At the PBEsol level, substitutional O on the N site in Li₅NCl₂ (R3̄m, #166) (1/4 substitution) (remark: doubtful) shows a total magnetization of the cell of 0.338 Bohr magnetons and a maximum atom-resolved spin moment of 0.004 Bohr magnetons.
According to r²SCAN, substitutional N on the O site (next to 2 Zr) in Pb₂ZrTiO₆ (Amm2, #38) (with 8.33% nitrogen) has a total magnetization of the cell of 1 Bohr magnetons and a maximum atom-resolved spin moment of 0.524 Bohr magnetons.
At the vdW-DF-C09 level, substitutional Al on the Si site in β-Y₂Si₂O₇ (C2/m, #12) (1/6 substitution) shows a total magnetization of the cell of 0.999 Bohr magnetons and a maximum atom-resolved spin moment of 0.376 Bohr magnetons.
At the PBE+U level, substitutional Cd on the Li site in α-LiSiNO (1/8 substitution) (remark: doubtful) shows a total magnetization of the cell of 0.000 Bohr magnetons and a maximum atom-resolved spin moment of 0.000 Bohr magnetons.
According to LAK, substitutional Ag on the Zn site (site 4 of 6) in MgZn₃O₄ (P3m1, #156) (with 16.7% silver) has a total magnetization of the cell of 1 Bohr magnetons and a maximum atom-resolved spin moment of 0.536 Bohr magnetons.
According to BLYP, a neutral H interstitial in BaSr₃F₈ (Pm3̄m, #221) (24-site supercell) has a total magnetization of the cell of 1 Bohr magnetons and a maximum atom-resolved spin moment of 0.375 Bohr magnetons.
According to PBE+D3(BJ), substitutional Si on the N site (site 2 of 2) in B₃N₂P (R32, #155) (1/12 substitution) (remark: doubtful) has a total magnetization of the cell of 0.481 Bohr magnetons and a maximum atom-resolved spin moment of 0.046 Bohr magnetons.
According to PBEsol+D3, substitutional Mg on the Al site (site 1 of 3) in InGa₂Al₃N₆ (P3m1, #156) (with 11.1% magnesium) (remark: doubtful: the moment doesn't fit the electron count, so bands are partly filled on this k-mesh) has a total magnetization of the cell of 0.749 Bohr magnetons and a maximum atom-resolved spin moment of 0.036 Bohr magnetons.
At the PBEsol level, a neutral vacancy on the Mo sublattice (next to 2 S, 1 Se and 3 Te) in a sheet of Mo₄SeS₃Te₄ (36-site supercell) (remark: doubtful: the moment doesn't fit the electron count, so bands are partly filled on this k-mesh) shows a total magnetization of the cell of 1.161 Bohr magnetons and a maximum atom-resolved spin moment of 0.166 Bohr magnetons.
At the PBE level, a neutral Zn vacancy in wurtzite ZnTe (P63mc) (under +1% of biaxial strain in the (0001) plane, 36-atom cell) (remark: doubtful) shows a total magnetization of the cell of 0.492 Bohr magnetons and a maximum atom-resolved spin moment of 0.044 Bohr magnetons.
According to PBEsol, a neutral vacancy on the Ag sublattice in 2H delafossite AgAlO₂ (32-site supercell) (remark: doubtful) has a total magnetization of the cell of 0.190 Bohr magnetons and a maximum atom-resolved spin moment of 0.035 Bohr magnetons.
According to PBEsol, a neutral Si vacancy in chalcopyrite MgSiN2 (I-42d) (32-atom cell) has a total magnetization of the cell of 3.997 Bohr magnetons and a maximum atom-resolved spin moment of 0.527 Bohr magnetons.
According to LDA, substitutional Pb on the Al site (site 4 of 4) in GaAl₂N₃ (Cm, #8) (1/12 substitution) has a total magnetization of the cell of 0.926 Bohr magnetons and a maximum atom-resolved spin moment of 0.138 Bohr magnetons.
According to WC, a neutral vacancy on the Mg sublattice in MgCdSnSiO₆ (R3, #146) (70-site supercell) has a total magnetization of the cell of 1.998 Bohr magnetons and a maximum atom-resolved spin moment of 0.113 Bohr magnetons.
According to SCAN, a neutral vacancy on the Pb sublattice in Ca₂PbO₄ (Pbam, #55) (28-site supercell) has a total magnetization of the cell of 4 Bohr magnetons and a maximum atom-resolved spin moment of 0.696 Bohr magnetons.
At the PBE+U level, a neutral vacancy on the Pb sublattice in diaboleite (H₄Pb₂CuO₄Cl₂) (26-site supercell) shows a total magnetization of the cell of 0.000 Bohr magnetons and a maximum atom-resolved spin moment of 0.000 Bohr magnetons.
At the PBEsol+U level, substitutional F on the O site (site 2 of 2) in monoclinic Li₂MnO₃ (1/18 substitution) shows a total magnetization of the cell of 1 Bohr magnetons and a maximum atom-resolved spin moment of 3.588 Bohr magnetons.
At the r²SCAN level, a neutral vacancy on the W sublattice (6-fold site) in CuGaW₂O₈ (P2, #3) (24-site supercell) shows a total magnetization of the cell of 2 Bohr magnetons and a maximum atom-resolved spin moment of 0.774 Bohr magnetons.
According to PBE+U, a neutral Mn vacancy in Cs2MnF6 (Fm-3m) (36-atom cell) has a total magnetization of the cell of 13 Bohr magnetons and a maximum atom-resolved spin moment of 2.849 Bohr magnetons.
According to LDA, substitutional Sn on the Bi site in KBiF₆ (P4₂/mcm, #132) (1/4 substitution) (remark: doubtful: it relaxed to a cell whose proportions differ from the given one's by over 8%) has a total magnetization of the cell of 1 Bohr magnetons and a maximum atom-resolved spin moment of 0.152 Bohr magnetons.
According to PBE, substitutional Ge on the P site (site 5 of 5) in LiP₅ (Pna2₁, #33) (1/20 substitution) has a total magnetization of the cell of 1 Bohr magnetons and a maximum atom-resolved spin moment of 0.142 Bohr magnetons.
At the PBE level, a neutral vacancy on the Nb sublattice in Li₂TaNbO₆ (R3, #146) (40-site supercell) shows a total magnetization of the cell of 5 Bohr magnetons and a maximum atom-resolved spin moment of 0.780 Bohr magnetons.
According to r²SCAN, a neutral vacancy on the Ge sublattice (site 2 of 2) in SiGe₅N₈ (I4̄, #82) (28-site supercell) has a total magnetization of the cell of 4 Bohr magnetons.
According to PBE, substitutional As on the S site (next to 1 Hg and 3 Mg) in MgHgS₂ (R3m, #160) (1/14 substitution) (remark: doubtful) has a total magnetization of the cell of 0.498 Bohr magnetons and a maximum atom-resolved spin moment of 0.127 Bohr magnetons.
According to r2SCAN+D3(BJ), Sb substituting for Zn in Zn2SiO4 (I-42d) (1 in 8) has a total magnetization of the cell of 1 Bohr magnetons and a maximum atom-resolved spin moment of 0.279 Bohr magnetons.
At the r2SCAN+D3(BJ)-ATM level, a neutral vacancy on the Rb sublattice (next to 4 F and 2 H) in Rb₃KH₂F₂ (I4/mmm, #139) (32-site supercell) (remark: doubtful: the moment doesn't fit the electron count, so bands are partly filled on this k-mesh) shows a total magnetization of the cell of 0.852 Bohr magnetons and a maximum atom-resolved spin moment of 0.175 Bohr magnetons.
At the PBEsol level, substitutional Ga on the Si site (site 2 of 3) in SiO₂ (C2, #5) (1/8 substitution) shows a total magnetization of the cell of 1 Bohr magnetons and a maximum atom-resolved spin moment of 0.157 Bohr magnetons.
According to LDA, a neutral H interstitial in 1T-HfS₂ (P3̄m1, #164) (biaxially strained by +3% in the (0001) plane, cell of 27 atoms) (remark: doubtful) has a total magnetization of the cell of 0.003 Bohr magnetons and a maximum atom-resolved spin moment of 0.000 Bohr magnetons.
At the PBEsol level, substitutional Al on the Zn site (site 1 of 3) in Hg₂Zn₃S₂Te₃ (Cm, #8) (1/9 substitution) (remark: doubtful) shows a total magnetization of the cell of 0.420 Bohr magnetons and a maximum atom-resolved spin moment of 0.023 Bohr magnetons.
At the HSE06 level, substitutional C on the N site (site 5 of 8) in GaAlN₂ (P3m1, #156) (with 12.5% carbon) (remark: doubtful) shows a total magnetization of the cell of 0.120 Bohr magnetons and a maximum atom-resolved spin moment of 0.064 Bohr magnetons.
According to PBE, a neutral vacancy on the Al sublattice in α-LiAlO₂ (28-site supercell) has a total magnetization of the cell of 3 Bohr magnetons and a maximum atom-resolved spin moment of 0.381 Bohr magnetons.
At the PBEsol+D3 level, Sn substituting for Ga in a sheet of GaSe (1 in 18) (remark: doubtful: the moment doesn't fit the electron count, so bands are partly filled on this k-mesh) shows a total magnetization of the cell of 0.500 Bohr magnetons and a maximum atom-resolved spin moment of 0.055 Bohr magnetons.